Computed values

DD-PBE0 on HSE06 geometries run on monoclinic hafnium(IV) oxide, Co atom occupying a Hf lattice site, charge +1, spin 1, about C1 symmetry, nucleus: O with 1 Co at 1.89 Å and 3 Hf at 2.18 to 2.30 Å, 1.89 Å from the atom with the most spin (remark: a lower, rearranged state exists; the ground state is unsure) finished: isotropic ¹⁷O hyperfine coupling a = 3.87 MHz, axial ¹⁷O hyperfine coupling b (A∥ = a + 2b) = 5.94 MHz, quadrupole coupling eQVzz/h of ¹⁷O = -6.76 MHz, net spin on the atom (in its Voronoi cell) = -0.071 electrons